First-principles data

Crystal; Case; Theory; Remark; Result
originally bare (1-102) face of alpha-Al2O3 with 4.1 oxygen atoms removed per square nanometer and 2 Cl put in place of each; surface unit cell of 1.22 nm²; r2SCAN+rVV10; a rebuilt layer, which a real surface needn't reach; "q_Cl from Bader charge analysis, averaged over added Cl with 2 Al in the first coordination shell -0.83 e; r(Cl-Al), average bond length for added Cl atoms bonded to 2 Al 2.343 Å"
rearranged form of bare monoclinic ZrO2(001), after replacing 5.6 O per nm² by S; surface unit cell of 1.07 nm²; r2SCAN+rVV10; a rebuilt layer, which a real surface needn't reach; "q_S from Bader charge analysis, averaged over added S with 2 Zr in the first coordination shell -1.10 e; r(S-Zr), average bond length for added S atoms bonded to 2 Zr 2.482 Å"